Computed values

Compound	Theory	Result
R-3m Sr3P2O8(01-12) on Fm-3m GeTe(110)	r2SCAN+rVV10	work of separation per unit area 0.385 J/m²; shortest interfacial contact distance 2.01 angstrom; dipole-induced potential shift at the interface -1.50 eV
P63/mmc Cr2AlC(0001) on Cmcm ZrGe2(021)	r2SCAN+rVV10	work of separation per unit area 3.86 J/m²; shortest interfacial contact distance 2.32 angstrom; contact potential V_c -0.0497 eV
V2C(110) [Pbcn]/WC(10-10) [P-6m2]	r2SCAN+rVV10	work of separation per unit area 5.40 J/m²; shortest interfacial contact distance 1.85 angstrom; contact potential V_c -1.68 eV
V2O5(001) [P21/m]/InSe(0001) [P63/mmc]	r2SCAN+rVV10	work of separation per unit area 0.227 J/m²; shortest interfacial contact distance 3.02 angstrom; dipole-induced potential shift at the interface 1.62 eV
HfZrO4(001) [P21] [ferroelectric hafnia (100)]/BaTiF6(10-10) [R-3m]	r2SCAN+rVV10	work of separation per unit area 0.973 J/m²; shortest interfacial contact distance 1.92 angstrom; dipole-induced potential shift at the interface 0.890 eV
AlInAs2(100) [P-4m2] [zincblende (110)]/CuInSe2(110) [I-42d]	r2SCAN+rVV10	work of separation per unit area 1.45 J/m²; shortest interfacial contact distance 2.35 angstrom; dipole-induced potential shift at the interface 0.0196 eV
LiCl(100) [Fm-3m]/Ca3BiN(100) [Pm-3m]	r2SCAN+rVV10	work of separation per unit area 0.629 J/m²; shortest interfacial contact distance 1.93 angstrom; dipole-induced potential shift at the interface 0.574 eV
TmMg(110) [Pm-3m]/FeRh(110) [Pm-3m]	r2SCAN+rVV10	work of separation per unit area 3.51 J/m²; shortest interfacial contact distance 2.55 angstrom; contact potential V_c -0.964 eV